Computed values

gas-phase reaction Hf(MeCp)2Me(OMe) + NH3 → Hf(MeCp)2(NH2)(OMe) + CH4 by r²SCAN-D4//PBE0-D3(BJ) (remark: not checked against measurements; the barrier from the reactants' complex may be much higher) -> one-step enthalpic barrier at 298 K, measured from the isolated reactants 88.0 kJ/mol
the reaction Sc(CH3NC(CH3)NCH2)* → Sc* + CH3NC(CH3)NCH2* on Sc/Si-terminated ScSi(010) (axes c < a < b) by harmonic transition-state theory on r²SCAN+rVV10//rev-vdW-DF2 (remark: the same calculation in rev-vdW-DF2 missed its lab check on barriers; the program warned about an electronic state) -> log10 of the forward rate constant in s⁻¹ at 200 °C -6.8, log10 of the forward rate constant in s⁻¹ at 300 °C -3.5, log10 of the forward rate constant in s⁻¹ at 400 °C -1.1, log10 of the site-normalized backward rate constant in s⁻¹ at unit coverages, 300 °C 9.3
amorphous InGaZnO4, O atom (bonded to 3 Ga; 3.98 Å from the defect) at an O vacancy (charge 0; the missing O was bonded to 2 Ga and 1 Zn; nearest metals Ga at 1.6 Å, Zn at 1.6 Å, Ga at 1.7 Å, Zn at 3.1 Å and In at 3.3 Å) by r²SCAN (remark: such values missed their lab check; a learned potential made the glass) -> NQCC C_Q for ¹⁷O 5.63 MHz, EFG asymmetry parameter η 0.47
the gas-phase ion-pair formation e⁻ + MoOF → MoF⁺ + O⁻ + e⁻ by B2GP-PLYP-D3(BJ)//ωB97X-D3(BJ) (remark: not checked against measurements) -> thermochemical onset at 0 K 13.20 eV
gaseous ZrEtCl3⁺, doublet, cation of: trichloro(ethyl)zirconium by ωB97X-D3(BJ) -> E_ZPE 1.796 eV
2H-MoSe2, Sb-on-Mo substitution (Sb_Mo) by r²SCAN+rVV10 with HSE06 band edges (remark: a charge may not be stable; this method missed its lab check) -> maximum stable charge state 1 e, minimum stable charge q_min -2 e
Dy2O3 (Ia-3), In on Dy's site, on the 8a site with 6 O neighbours at a mean 2.28 Å, with the pure elements as reservoirs by r²SCAN with HSE06 band edges (remark: the guest's 4f shell is frozen; not checked against measurements) -> E_form (E_F at midgap) 5.05 eV, favored charge state for the Fermi level at the gap center 0.00 e
CsCl-type RuAl, Mg-on-Al substitution (Mg_Al) by GGA-PBEsol (remark: not checked against measurements) -> isotropic elastic dipole (positive for lattice expansion) 3.9 eV
NiF* → Ni* + F* on Si-terminated NiSi2(111) by harmonic transition-state theory on RPBE//rev-vdW-DF2 (remark: the saddle is mainly another motion than the bond's breaking) -> log10 of the forward rate constant in s⁻¹ at 200 °C 11.8, log10 of the forward rate constant in s⁻¹ at 300 °C 11.8, log10 of the forward rate constant in s⁻¹ at 400 °C 11.9, log10 of the site-normalized backward rate constant in s⁻¹ at unit coverages, 300 °C -0.8
B20 PdGa, r2SCAN lattice parameters and atomic positions by GGA-PBEsol -> ρ₀λ product (constant mean free path approximation) 16.5 ×10⁻¹⁶ Ω m²
cubic BN, O-on-N substitution (O_N), charge 0, spin 1/2, about Td symmetry, nucleus: N with 4 B at 1.56 Å, 2.92 Å from the atom with the most spin, mean of 24 alike by DD-PBE0 on HSE06 geometries (remark: this charge is never the stable one; may not be the lowest state of this charge; not fully relaxed; the cell is far too small for this state) -> ¹⁴N Fermi contact hyperfine constant 1.63 MHz, axial part b of the ¹⁴N hyperfine interaction (A∥ = a_iso + 2b) -0.04 MHz, ¹⁴N NQCC 0.05 MHz, net unpaired spin inside the atomic Voronoi polyhedron 0.002 electrons
chlorine-passivated silicon (110) surface, reaction PH3(g) + Cl* → PH2* + HCl(g) (exchange with a surface group; the two bonds swap partners) at a surface Si atom, lateral cell area of 1.25 nm² by RPBE//r²SCAN+rVV10 (remark: not checked against measurements; includes the strain of a crowded layer) -> activation energy with respect to the adsorbed reactant 4.03 eV, apparent barrier referenced to separated reactants 4.11 eV, E_a,rev (from adsorbed products) 3.42 eV, effective energy barrier including the desorption step (largest climb from any state to any later state) 4.11 eV